CsRbO in F-43m
functional: PET-MAD-S 1.6 (machine-learned potential)
elastic constant C11: 65.51 GPa
elastic constant C12: 4.36 GPa
elastic constant C44: -0.80 GPa

CaZn3O4 in P-4m2
functional: rigid-ion Morse (force field)
elastic constant C11: 182.6 GPa
elastic constant C12: 75.27 GPa
elastic constant C13: 121.5 GPa
elastic constant C33: 144.0 GPa
elastic constant C44: -8.40 GPa

CaIn₄Sb₂ in #166
functional: PET-OMAD-S (machine-learned potential)
remark: doubtful: the cell is unstable against strain in DFT
elastic constant C11: 47.91 GPa
elastic constant C12: 40.18 GPa
elastic constant C13: 30.69 GPa
elastic constant C33: 57.69 GPa
elastic constant C44: -18.88 GPa

La₃O₄Cl in #123
functional: PET-MAD-S 1.6 (machine-learned potential)
remark: doubtful: the cell is unstable against strain in DFT
elastic constant C11: 133.4 GPa
elastic constant C12: 50.24 GPa
elastic constant C13: 24.20 GPa
elastic constant C33: 85.65 GPa
elastic constant C44: 0.24 GPa

PbCrF₆ in #166
functional: MACE-MPA-0 (machine-learned potential)
elastic constant C11: 60.78 GPa
elastic constant C12: 75.43 GPa
elastic constant C13: 44.94 GPa
elastic constant C33: 81.63 GPa
elastic constant C44: 13.75 GPa

CoCuW₂P₄ in #164
functional: SevenNet-0 (machine-learned potential)
elastic constant C11: 142.1 GPa
elastic constant C12: 135.3 GPa
elastic constant C13: 152.5 GPa
elastic constant C33: 245.8 GPa
elastic constant C44: 33.30 GPa

ordered Zr₀.₅Ti₀.₅WSi in #99
functional: PET-MAD-S 1.6 (machine-learned potential)
remark: doubtful: the cell is unstable against strain in DFT
elastic constant C11: 207.3 GPa
elastic constant C12: 277.2 GPa
elastic constant C13: 77.74 GPa
elastic constant C33: 391.5 GPa
elastic constant C44: 83.96 GPa

Ni₂AuGa in #225
functional: BEEF-vdW
remark: doubtful: the cell is unstable against strain in DFT
elastic constant C11: 136.4 GPa
elastic constant C12: 150.8 GPa
elastic constant C44: 30.88 GPa

Pb₃HgSnTe₅ in #160
functional: PET-OMAD-S (machine-learned potential)
elastic constant C11: 47.60 GPa
elastic constant C12: 42.84 GPa
elastic constant C13: 34.78 GPa
elastic constant C33: 54.52 GPa
elastic constant C44: 2.32 GPa

LuPtGe3 in I4mm
functional: PET-OMat-S (machine-learned potential)
elastic constant C11: 127.9 GPa
elastic constant C12: 87.10 GPa
elastic constant C13: 79.63 GPa
elastic constant C33: 150.7 GPa
elastic constant C44: -21.19 GPa

BaNiF₆ in #148
functional: CHGNet 0.3.0+D3(BJ) (machine-learned potential)
elastic constant C11: 40.75 GPa
elastic constant C12: 37.49 GPa
elastic constant C13: 24.54 GPa
elastic constant C33: 53.31 GPa
elastic constant C44: -1.37 GPa

BaPdTe in #216
functional: PBEsol
remark: doubtful: the cell is unstable against strain in DFT
elastic constant C11: 105.1 GPa
elastic constant C12: 30.50 GPa
elastic constant C44: -21.91 GPa

Cs3RhF6 in R-3
functional: LDA
elastic constant C11: 58.16 GPa
elastic constant C12: 41.29 GPa
elastic constant C13: 33.55 GPa
elastic constant C33: 51.91 GPa
elastic constant C44: 11.45 GPa

AgRbK₂OI₂ in #107
functional: LDA
elastic constant C11: 28.07 GPa
elastic constant C12: 4.38 GPa
elastic constant C13: 12.29 GPa
elastic constant C33: 47.83 GPa
elastic constant C44: -9.32 GPa

Cr₄C₅ in #87
functional: MACE-MPA-0 (machine-learned potential)
elastic constant C11: 202.1 GPa
elastic constant C12: 372.0 GPa
elastic constant C13: 189.2 GPa
elastic constant C33: 511.4 GPa
elastic constant C44: 113.0 GPa

Rb2LuGaCl6 in R-3
functional: optB88-vdW
remark: doubtful: the cell is unstable against strain in DFT
elastic constant C11: 32.48 GPa
elastic constant C12: 25.30 GPa
elastic constant C13: 14.12 GPa
elastic constant C33: 20.25 GPa
elastic constant C44: -6.60 GPa